crystal & space group & case & functional & remark & result & experiment \\
\hline
PdSn4 & P4/nbm & (101) facet, d_slab = 8.5 Å & v2-sregTM & - & N(E) within ~0.2 eV of E_F 0.356 states/eV per atom & - \\
Nb4Mo8IrRh3 & Cm & - & r2SCAN meta-GGA & - & ΔH_f -0.14 eV per atom & - \\
CuBiO3 & - & (100)-cut slab, thickness ≈ 10 Å, indices referred to the ordered cell, As substituted for the outermost Bi & HSE12 & - & calculated lowest direct band-gap energy E_dir 0.353 eV & - \\
CaRhBi & Pnma & (100) facet, d_slab = 10.9 Å & r²SCAN+SOC & doubtful: it includes the strain energy of another functional's geometry & E_surf 0.78 J/m² & - \\
TiMoS2Te2 & P-6m2 & scandium on the molybdenum site, sublattice concentration 1/4 & r²SCAN+rVV10 & - & N(E) within ~0.4 eV of E_F 0.616 states/eV per atom & - \\
Mg2SeI2 & R-3m & 2D form, 1 monolayer & r²SCAN+rVV10 & doubtful: it includes the strain energy of another functional's geometry & ΔH_f -1.42 eV per atom & - \\
BaSnRhGe2 & Fmm2 & - & r2SCAN meta-GGA & - & bulk modulus B 80 GPa & - \\
Zr3TaC2N2 & R-3m & - & MGGAC & - & N(E) within ~0.4 eV of E_F 0.289 states/eV per atom & - \\
V2RhC & R3m & (11-20) facet, d_slab = 4.3 Å & BEEF-vdW & - & N(E) within ~0.2 eV of E_F 1.057 states/eV per atom & - \\
NaBa3Ru2O9 & P63/mmc & iridium on the ruthenium site, sublattice concentration 1/4 & r2SCAN meta-GGA & not the ground state; doubtful & total spin moment per cell 5 Bohr magnetons; largest local spin magnetic moment μ_spin 1.496 Bohr magnetons & - \\
Cu2CdSnS4 & Pmn21 & zinc on the cadmium site, sublattice concentration 1/4 & DFT-LDA & doubtful: it includes the strain energy of another functional's geometry & substitution energy E_sub -0.46 eV & - \\
InHS & P-1 & - & r²SCAN+D4 & - & calculated largest E_g near the Fermi energy 2.046 eV; calculated energy gap between occupied and unoccupied states 2.046 eV & - \\
HfTiMoNi & F-43m & - & r2SCAN meta-GGA & - & volume 15.6 Å³ per atom & - \\
ordered Mg4.5Cd0.5Au3 & P-6 & pair in the close arrangement & r2SCAN meta-GGA & - & d_min(Cd–Cd) 2.818 angstrom & - \\
TlAsS2 & P-1 & - & r²SCAN+rVV10 & - & lattice parameter along the a axis 5.986 angstrom; cell length b 6.104 angstrom; lattice parameter c 6.613 angstrom; crystal density 5.482 g/cc; mean NN distance 2.450 angstrom; mean interlayer distance 5.697 angstrom & TlAsS2 (lorandite, P21/c): density = 5.53 g/cm³ \\
PbSnPo2 & R-3m & (11-20) surface, 9.2 Å film & MS0 & - & conduction band minimum below the vacuum level 4.06 eV & - \\